## Si(100)-(2×1), with one Cl on each dimer atom, reaction AsH3 → AsH2* + H* (opening one of the surface's Si-Si bonds), 1.18 nm² cell
ωB97M-V//r²SCAN+rVV10 results
remark: not checked against measurements
reaction energy (from the separated reactants to the adsorbed products): 0.17 eV

## SrTiO3 (perovskite, 4 f.u. cell, 1 Zr in place of Ti), (111) film clamped to the lattice of SrRuO3, space group P1, pseudocubic axes a ≤ b ≤ c, single domain at 0 K and fixed strain
GGA-PBEsol results
remark: the same calculation in r2SCAN+rVV10 missed its lab check; for one orientation of the dopants; seems to include a switch that may be irreversible; the cell is polar, so this may be a frozen ferroelectric's response; r2SCAN+rVV10 missed a lab check of how strain shifts anatase's soft mode; omits the quantum motion that keeps real SrTiO3 non-polar
polarization induced by 1 MV/cm (normal to the film, in the softer sense): 20.89 μC/cm²
energy density stored at 1 MV/cm (normal to the film, in the softer sense): 4.14 J/cm³

## aqueous conversion of [Ni(C5H10NO2S)(H2O)3]⁺ (octahedral, triplet, ligand bound by 1 amine N, 1 carboxyl O and 1 thioether S) to [Ni(C5H10NO2S)(H2O)4]⁺ (octahedral, triplet, ligand bound by 1 amine N and 1 thioether S), balanced by liquid water; ligand, in any protonation state: L-methioninate
ωB97M-V/SMD//B3LYP-D4 with no outer waters results
remark: not checked against measurements
standard Gibbs energy change at 25 °C: 33.7 kJ/mol

## monoclinic (P21/c) Hf0.5Zr0.5O2 with Co on 9.38% of the cation sites and compensating vacancies on 4.69% of the O sites, stress-free, one quasi-random Zr15Hf14Co3O61 cell
HSE results
remark: not checked against measurements
shortest edge of the pseudocubic cell: 5.144 Å
middle edge of the pseudocubic cell: 5.145 Å
longest edge of the pseudocubic cell: 5.299 Å